DFT results

Q: What does r2SCAN+U give for magnesium manganese silicate olivine?
A: The shear modulus μ is 63 GPa and the Young's modulus E is 162 GPa.

Task: estimate the r²SCAN result for monoclinic Cd2Si(P2O7)2 (space group C2/c, No. 15).
Answer: net magnetic moment μ 0.00 μB/atom

Task: estimate the r2SCAN+rVV10 result for rhombohedral CsScSe2 (space group R-3m, No. 166).
Answer: E_f -1.86 eV atom⁻¹

Q: What does r2SCAN+U+rVV10 give for NaGdW2O8 (space group I-4) (remark: the magnetic order is undecided)?
A: The net magnetic moment μ is 0.58 μB/atom.

Task: estimate the HSE result for triclinic Al7Si16AsO48 (space group P1, No. 1).
Answer: computed band gap including spin-orbit coupling 5.02 eV

Task: estimate the RPBE result for the (01-12) surface of Pr2Rh3Ge (space group R-3m).
Answer: DFT-RPBE adsorption energy E_ad of molecularly adsorbed N2 -0.81 eV

Task: estimate the r2SCAN+rVV10 result for cubic Sc4Sn3 (space group I-43d, No. 220).
Answer: mass per unit volume 5.37 g/cm^3, energy relative to competing phases 17 meV atom⁻¹, cohesive energy 4.65 eV atom⁻¹ and electronic density of states at the Fermi level N(E_F) 0.18 per eV per atom

Task: estimate the r2SCAN+rVV10 result for tetragonal Ga4GeSb2Se (space group I-42m, No. 121).
Answer: mass per unit volume 5.39 g/cm^3, energy relative to competing phases 27 meV atom⁻¹ and cohesive energy 3.31 eV atom⁻¹